First-principles data

Within r²SCAN+D3(BJ), ordered ZrS1.5Se0.5 in No. 12 is found to have a calculated energy band gap of 0.93 eV.

Within DD-RSH-CAM, ordered Mg0.5Zn0.5Te in No. 115 is found to have a calculated energy band gap of 2.76 eV.

Ge4S7Te in R3m was studied in optB88-vdW, where its calculated energy band gap equals 0.00 eV.

PdAgNiSn2 in P3m1 was studied in HISS, where its calculated energy band gap equals 0.00 eV.

Within DFT (r2SCAN), ordered K0.5Li0.5BeP in No. 12 is found to have a calculated energy band gap of 1.69 eV.

NaInTiF6 in No. 149 was studied in HISS, where its calculated energy band gap equals 4.52 eV.

Within DFT (r2SCAN), ordered IrPTe0.75S0.25 in No. 146 (+3% biaxial strain in the (0001) plane, other dimensions held) is found to have a calculated energy band gap of 1.04 eV.

Within DFT (PBEsol), TaPd2 in No. 63 (+1.6% biaxial strain in the (001) plane, other dimensions held) is found to have a calculated energy band gap of 0.00 eV.

Within HISS, Zr5Ta in No. 189 is found to have a calculated energy band gap of 0.00 eV.

Rb2ZnO2 in No. 139 was studied in DD-r²SCANH, where its calculated energy band gap equals 5.02 eV.

Within HSE06+D3, Pb2CdI6 in No. 162 (-2.25% biaxial strain in the (0001) plane) is found to have a calculated energy band gap of 3.14 eV.

Within DFT (r2SCAN), Li5PS in No. 123 (+1.6% uniaxial strain along [001]) is found to have a calculated energy band gap of 1.76 eV.

CuNi2Al3 in P4/mmm was studied in hybrid DFT (HSE06), where its calculated energy band gap equals 0.00 eV.

Within hybrid DFT (HSE06), ordered Cs1.5Rb0.5PdSe2 in No. 5 is found to have a calculated energy band gap of 1.87 eV.

W2MnRu in No. 225 was studied in hybrid DFT (HSE06), where its calculated energy band gap equals 0.00 eV.

Within PBEsol+SOC, Sc3As2 in R-3m is found to have a calculated energy band gap of 0.00 eV.

CsInS2 in No. 15 was studied in hybrid DFT (HSE06), where its calculated energy band gap equals 3.52 eV.

InAl2BAs4 in No. 38 (on the lattice of InAl2BP4) was studied in hybrid DFT (HSE06), where its calculated energy band gap equals 0.69 eV.

Within HSE12, Pb2SnSSe2 in Imm2 is found to have a calculated energy band gap of 0.52 eV.

K2Na2HfTe4 in No. 21 was studied in HISS, where its calculated energy band gap equals 3.02 eV.

As measured, IrO2 (P42/mnm) has a band gap of 0 eV (rutile, metallic, no gap). Within HISS+SOC, IrO2 in P42/mnm is found to have a calculated energy band gap of 0.00 eV.

Within hybrid DFT (HSE06), ordered Sc0.5Ga0.5N in No. 99 (on the lattice of ScAlN2) is found to have a calculated energy band gap of 1.41 eV.

In the lab, Bi2S3 (phase not stated) shows a band gap of 1.3 eV (direct, approximate). Within PBEsol+D3, Bi2S3 in No. 11 is found to have a calculated energy band gap of 1.14 eV.

Nb2Pd in No. 129 was studied in DFT (PBEsol), where its calculated energy band gap equals 0.00 eV.